First-principles data

Task: estimate the revPBE+D3 result for Bi4Sb4Se3S3Te6 (space group No. 6) (remark: doubtful: it includes the strain energy of another functional's geometry).
Answer: mixing energy relative to Bi2Sb2S3Te3 and Bi2Sb2Se3Te3 in the R3m structure 3.703 meV/atom